Compound, System, Functional, B-O separation at the saddle point for the dissociating bond [Å], "ν_imag of the transition state (magnitude, slab frozen) [cm^-1]", Total net Bader charge of the adsorbed species in the TS geometry [e], Zero-point energy correction to the forward activation energy [eV]
BH₂OC(CF₃)(CHC(CF₃)(O))* → hfac* + BH₂* on Rh(100), hfac: hexafluoroacetylacetonate, rev-vdW-DF2, 1.98, 361, -0.98, -0.05